Cr$_{2}$Mn (space group P$\bar{3}$m1) / DFT (r2SCAN) / cell volume per atom: 11.0 Å^3/atom
Sc$_{6}$Cd$_{5}$Si (space group Cmmm) / MACE-MPA-0 (machine-learned potential) / cell volume per atom: 21.5 Å^3/atom
KCuHfS3 (space group Cmcm) / DFT (PBEsol) / cell volume per atom: 20.7 Å^3/atom
Sc$_{8}$P$_{2}$As$_{2}$BiSb$_{3}$ (space group C2/m) / DFT (r2SCAN) / cell volume per atom: 22.7 Å^3/atom
PbTe$_{3}$ (space group P4/mmm) / DFT (r2SCAN) / cell volume per atom: 33.7 Å^3/atom
CoOs$_{3}$Ga (space group Cm) / DFT (PBEsol) / cell volume per atom: 13.2 Å^3/atom
Pb$_{5}$HgSe$_{6}$ (space group C2/m) / DFT (PBEsol) / cell volume per atom: 27.5 Å^3/atom
CaAgCuSi2 (space group I-4m2) / PET-OMat-S (machine-learned potential) / cell volume per atom: 17.9 Å^3/atom
Bi$_{3}$SbTe$_{2}$ (space group C2/c) / DFT (r2SCAN) (remark: doubtful: it relaxed to a cell whose proportions differ from the given one's by over 8%) / cell volume per atom: 33.3 Å^3/atom
TaCo$_{3}$Al$_{2}$ (space group P4/mmm) / hybrid DFT (HSE06) / cell volume per atom: 12.0 Å^3/atom
Al2S2Se (space group I41md) / PET-OMat-S (machine-learned potential) / cell volume per atom: 25.1 Å^3/atom
TiRh$_{4}$In$_{2}$Ga (space group P4/mmm) / PET-MAD-S 1.6 (machine-learned potential) / cell volume per atom: 15.4 Å^3/atom
TaRh (space group Pmma) / SevenNet-0 (machine-learned potential) / cell volume per atom: 16.1 Å^3/atom
Zn$_{2}$GeTe$_{4}$ (space group I$\bar{4}$2m) / hybrid DFT (HSE06) / cell volume per atom: 31.3 Å^3/atom
Au3Ag4 (space group C2/m) / PET-OMat-S (machine-learned potential) / cell volume per atom: 18.3 Å^3/atom
VMoNi$_{14}$ (space group Imm2) / hybrid DFT (HSE06) / cell volume per atom: 10.8 Å^3/atom
CaSn$_{3}$GeO$_{9}$ (space group C2) / DFT (r2SCAN) / cell volume per atom: 14.4 Å^3/atom
NiAu4 (space group I4/m) / MACE-MPA-0 (machine-learned potential) / cell volume per atom: 16.6 Å^3/atom
Sc$_{2}$Se$_{2}$Te (space group Immm) / PET-OMAD-S (machine-learned potential) / cell volume per atom: 25.7 Å^3/atom
SrZn$_{2}$InGa (space group Imm2) / DFT (r2SCAN) / cell volume per atom: 21.9 Å^3/atom
Pd$_{3}$TeSe$_{3}$ (space group Cm) / DFT (PBEsol) / cell volume per atom: 19.9 Å^3/atom
InGa$_{2}$BNP$_{3}$ (space group P1) / DFT (PBEsol) / cell volume per atom: 16.4 Å^3/atom
ordered Ta$_{2}$W$_{2.5}$Mo$_{0.5}$ (space group P4/mmm) / PET-MAD-S 1.6 (machine-learned potential) / cell volume per atom: 16.6 Å^3/atom
Rb$_{3}$Na$_{2}$AuSb$_{2}$ (space group R$\bar{3}$m) / r²SCAN+D4 / cell volume per atom: 34.0 Å^3/atom